DFT results

crystal  symmetry  case  method  result  observed
CoAlCrO4  Imma  -  r²SCAN+U  formation energy per atom -2.48 eV atom⁻¹  -
LaNiNbO5  P2_1/c, monoclinic  -  the learned potential PET-OMATPES, at its own relaxed structure and not DFT's  equilibrium volume predicted by a machine-learned interatomic potential 12.43 Å3/atom; E_f (MLIP energies, MLIP-relaxed geometries) -2.641 eV atom⁻¹; MLIP energy above competing phases (MLIP-relaxed structures) 123 meV atom⁻¹  -
Sr2Al2HfO7  P-42_1m, tetragonal  (101) surface plane  DFT-r2SCAN  surface energy γ 1.26 J/m2  -
LiSbF6  R-3, rhombohedral  -  derived from diffusion Monte Carlo on cohesion (with LDA's fixed nodes) and from the RPA on formation and cohesion (on r²SCAN's orbitals)  RPA underestimate of E_coh 0.29 eV atom⁻¹  -
SbB3O6  C2, monoclinic  -  r²SCAN+rVV10  volumetric mass density 3.89 g/cm^3; energy relative to competing phases -23 meV atom⁻¹; cohesive energy 6.20 eV atom⁻¹  -
Ba3Sc4O9  R-3, rhombohedral  (01-12) surface plane  DFT-r2SCAN  surface energy γ 0.93 J/m2  -
CuSn2O3  P-1, triclinic  -  r²SCAN+rVV10  volumetric mass density 7.32 g/cm^3; energy relative to competing phases 56 meV atom⁻¹; cohesive energy 4.68 eV atom⁻¹; DOS at E_F 0.09 per eV per atom  -
Rb2GeIr3O12  R-3m, rhombohedral  -  DFT-r2SCAN  shear elastic modulus 80 GPa; elastic modulus 200 GPa  -
BiSb2Se5  C2/m, monoclinic  -  r²SCAN+rVV10  formation energy per atom -0.29 eV atom⁻¹  -
K3BaNb2As4  Cm  -  DFT-r2SCAN  calculated bandgap energy 0.27 eV  -
Bi2GeTe4  R-3m, rhombohedral  -  r²SCAN+rVV10  volumetric mass density 7.31 g/cm^3; energy relative to competing phases 22 meV atom⁻¹; cohesive energy 2.93 eV atom⁻¹  density = 7.512 g/cm³ (trigonal, X-ray density)
BeCN2  Cmc2_1, orthorhombic  -  r²SCAN+rVV10  calculated direct gap E_g^dir 2.50 eV  -